formula & space group & case & theory & remark & result \\
\hline
SbAlSe2Te & - & sheet & PET-OMat-S+D3(BJ) (machine-learned potential) & without LO-TO splitting & highest zone-center phonon 294 cm⁻¹ \\
monoclinic Sn$_2$GeSiO$_8$ & Pm & +1.5% isotropic strain within the (001) plane & MACE-MPA-0 (machine-learned potential) & - & energy relative to the unstrained cell 4.489 meV/atom; mean in-plane stress, positive in tension 4.457 GPa \\
tetragonal Pb$_2$ScBiO$_6$ & P4/mmm & - & DFT-PBE & - & lattice constant a 4.201 Å; lattice constant c 8.358 Å; density 8.604 g/cm³; mean distance to the nearest neighbour 2.227 Å \\
hexagonal Ga$_2$AlN$_3$ & P6$_3$mc & - & PET-OMAD-S (machine-learned potential) & - & formation energy -0.90 eV per atom \\